PdPtSi (space group F-43m) / vdW-DF3-opt2 / B$_{0}$: 194 GPa
W4MoAl (space group P4/mmm) / HSE06 / B$_{0}$: 278 GPa